PET-OMAD-S (machine-learned potential) predicts that ordered In0.375Ga0.625P0.25As0.75 (R3m) (sheared by +1.2% between the [1-100] and [0001] axes) has an energy relative to the unstrained cell of 0.310 meV/atom and a shear stress of 0.332 GPa.
r²SCAN predicts that VNbMoP3 (R3) (+1.6% biaxial strain in the (0001) plane) has a strain normal to the (0001) plane of -1.163 %.